formula, functional, remark, result
crystalline Ru on amorphous HfO2, r2SCAN meta-GGA, a learned potential made the glass; this method failed its lab check, effective work function of the metal on the dielectric 4.438 eV
"crystalline Nb3ZrC4 on an amorphous Al2O3 substrate, with 2 O/nm² at the interface", r2SCAN meta-GGA, a learned potential made the glass; this method failed its lab check, effective work function of the metal on the dielectric 5.134 eV
Ir3Pb on amorphous ZrO2, r2SCAN meta-GGA, a learned potential made the glass; this method failed a lab check: effective work function on HfO₂, effective work function of the metal on the dielectric 4.418 eV
Ni3Hf on amorphous Al2O3, r2SCAN meta-GGA, a learned potential made the glass; this method failed a lab check: effective work function on HfO₂, effective work function of the metal on the dielectric 3.923 eV
"crystalline W3Ag on an amorphous ZrO2 substrate, with 4.5 O/nm² at the interface", r2SCAN meta-GGA, a learned potential made the glass; this method failed its lab check, effective work function of the metal on the dielectric 4.421 eV
"crystalline HfMoN2 on an amorphous HfSiO4 substrate, with 4.5 O/nm² at the interface", r2SCAN meta-GGA, a learned potential made the glass; this method failed its lab check, effective work function of the metal on the dielectric 4.747 eV
"crystalline MoZrC2 on an amorphous Al2O3 substrate, with 7 O/nm² at the interface", r2SCAN meta-GGA, a learned potential made the glass; this method failed its lab check, effective work function of the metal on the dielectric 4.659 eV
Ir on an amorphous ZrO2 substrate, r2SCAN meta-GGA, a learned potential made the glass; this method failed a lab check: effective work function on HfO₂, effective work function of the metal on the dielectric 4.802 eV
"crystalline NbN on an amorphous HfO2 substrate, with 4.5 O/nm² at the interface", r2SCAN meta-GGA, a learned potential made the glass; this method failed its lab check, effective work function of the metal on the dielectric 4.870 eV
Sc3Hf on an amorphous SiO2 substrate, r2SCAN meta-GGA, a learned potential made the glass, effective work function of the metal on the dielectric 3.350 eV; vacuum work function of the electrode cleaved from the insulator 3.046 eV
largely disordered La3Cr on amorphous HfO2 with 7 O/nm² between them, r2SCAN meta-GGA, a learned potential made the glass; this method failed its lab check, effective work function of the metal on the dielectric 3.320 eV
LaSb on an amorphous SiO2 substrate, r2SCAN meta-GGA, a learned potential made the glass, effective work function of the metal on the dielectric 3.117 eV; vacuum work function of the electrode cleaved from the insulator 2.623 eV; W_sep (unrelaxed) 1.373 J/m2